First-principles data

LDA gives Hf0.5Zr0.5O2 + 6.25 at.% Ce (cation basis), orthorhombic Pbca, antipolar (on a (111) polar-phase template at +1% epitaxial strain, in its own energetically favored orientation, one Hf15Zr15Ce2O64 quasirandom configuration) (remark: not checked against measurements) an energy relative to the polar Pca21 film of -10.2 meV per formula unit. optB88-vdW//rev-vdW-DF2 gives SiHOC(CH3)(CHC(CH3)(O))(a) → SiOC(CH3)(CHC(CH3)(O))(a) + H(a) on molybdenum(110) (remark: the same calculation in rev-vdW-DF2 missed its lab check) an activation barrier from the adsorbed reactant of 0.39 eV.